DFT results

transition-state theory on r2SCAN+rVV10 gives the reaction Si-O + H2S → Si-SH + H-O of one molecule with one Si-O bond in H-free a-SiO_xC_y with 9 at.% C (cell composition Si42C10O64) (one typical bond, r = 1.67 Å, θ(Si–O–Si) = 131°, nearest neighbors of attacked Si: 3 O and 1 C, of leaving O: 2 Si) (remark: not checked against measurements; the glass is a bond-switching model; other bonds change too; the highest of 2 saddles; rough, as the saddle's unstable mode wasn't resolved; no tunnelling or back reaction) a log10 of the pre-exponential factor in s⁻¹ at 25 °C, including the zero-point contribution of 9.1, a log10 of the rate constant in s⁻¹ from the pre-reaction complex at 400 °C of -12.0, a log10 of the rate in s⁻¹, normalized per bond, at the equilibrium gas loading for 1 bar and 400 °C of -15.1, a log10 of the pre-exponential factor in s⁻¹ at 400 °C, including the zero-point contribution of 9.7, a log10 of the rate constant in s⁻¹ from the pre-reaction complex at 900 °C of -2.6 and a log10 of the rate in s⁻¹, normalized per bond, at the equilibrium gas loading for 1 bar and 900 °C of -6.8.
transition-state theory on r2SCAN+rVV10 predicts that the reaction Si-CH3 + HBr → Si-Br + CH4 of one molecule with one Si-CH3 bond in non-crystalline SiC hydrogenated to 42 at.% H (cell formula Si40C44H60) (one representative site: d(Si–C) = 1.89 Å, attacked Si neighbors 4 C, leaving C neighbors 3 H + 1 Si, ∠Si–C–X = 111°, 111°, 112° from this bond) (remark: not checked against measurements; the glass is a bond-switching model; no tunnelling or back reaction) has a log10 of the pre-exponential factor in s⁻¹ at 25 °C, including the zero-point contribution of 13.5, a log10 of the rate constant in s⁻¹ from the pre-reaction complex at 400 °C of 7.7, a log10 of the rate in s⁻¹, normalized per bond, at the equilibrium gas loading for 1 bar and 400 °C of -6.8, a log10 of the pre-exponential factor in s⁻¹ at 400 °C, including the zero-point contribution of 13.4, a log10 of the rate constant in s⁻¹ from the pre-reaction complex at 900 °C of 10.1 and a log10 of the rate in s⁻¹, normalized per bond, at the equilibrium gas loading for 1 bar and 900 °C of -1.6.